First-principles data

Crystal	Space group	System	Theory	Remark	Result
Al5 Co4 Fe1	P4/mmm, no. 123	(110) face, 4.0 Å slab	r²SCAN	doubtful	surface formation energy 2.1 J/m^2
Mg2 S2 Se1 Zn1	Cmc21, no. 36	Ga-for-Zn substitution (Ga_Zn), 1/8 substitution	r²SCAN+D4	-	total spin magnetic moment of the cell 1 Bohr magnetons; largest atomic spin magnetic moment 0.271 Bohr magnetons
CsLiHgSe2	C2/m	neutral Se vacancy, 30-atom cell, from the pure elements	PET-OMAD-S (machine-learned potential)	-	E_f 1.4 eV
InGaO2	R-3m	-	PBEsol+D3(BJ)	-	computed band-gap energy 0.0 eV
double perovskite Ca2CoTeO6	-	(010) face, 8.4 Å slab	rMS-RPBEl	-	ionization potential (IP) 4.9 eV
Sb10 Se3	R-3m, no. 166	neutral Sb vacancy (V_Sb) (site 2 of 5), 52 atoms per supercell	rVV10	-	density of states within about 0.4 eV of the Fermi energy 0.258 states/eV per atom
Al3 Cu7	C2/m, no. 12	-	HSE	-	computed band-gap energy 0.0 eV
Rh8Pt	-	(110) film, about 11 Å thick ({100} on the underlying cubic axes)	GGA-PBEsol	-	density of states within about 0.2 eV of the Fermi energy 1.482 states/eV per atom